Within optB86b-vdW on r²SCAN geometries, platinum diffusing by the vacancy mechanism in OsAl (space group Pm-3m, No. 221) (substituting for Os, as a complex with a vacant Os site) (remark: the same calculation in r2SCAN missed its lab check; an upper bound) is found to have an extrinsic diffusion activation energy (fixed vacancy concentration) of 2.81 eV.
Nickel diffusing by the vacancy mechanism in RuSi (space group Pm-3m, No. 221) (substituting for Ru, as a complex with a vacant Ru site) was studied in r2SCAN (remark: this method missed its lab check; an upper bound), where its extrinsic diffusion activation energy (fixed vacancy concentration) equals 3.41 eV.
Palladium diffusing by the vacancy mechanism in RhSi (space group Pnma, No. 62) (substitutional on the Rh site, paired with a Rh vacancy, b < a < c setting) was studied in RPBE on r²SCAN geometries (remark: the same calculation in r2SCAN missed its lab check; an upper bound), where its extrinsic diffusion activation energy (fixed vacancy concentration) equals 2.57 eV.
Titanium diffusing by the vacancy mechanism in Ru2Al3 (space group I4/mmm, No. 139) (substituting for Ru, as a complex with a vacant Ru site) was studied in r2SCAN (remark: this method missed its lab check; a structure wasn't relaxed in its final electronic state; an upper bound), where its extrinsic diffusion activation energy (fixed vacancy concentration) equals 3.11 eV.